When an O atom (bonded to 2 In and 1 Ga; 3.39 Å from the defect) at interstitial H (charge -1; as H on metal; nearest metals Zn at 1.7 Å, Ga at 1.8 Å, Ga at 3.0 Å, Zn at 3.3 Å and Ga at 3.3 Å) in a-InGaZnO4 cooled at a rate of 3 × 10¹² K/s is calculated with DFT-r2SCAN (remark: not checked against measurements; a learned potential made the glass; usually not the lowest form at this charge; includes a lasting rearrangement of the glass; without the cell's charged background, about 0.2 eV higher per unit of positive charge; with the core hole its sign may differ), the initial-state O 1s binding-energy shift (relative to its element's mean in the defect-free film) is -1.05 eV and the initial-state O 1s binding-energy shift (relative to the same atom without the defect) is -0.41 eV.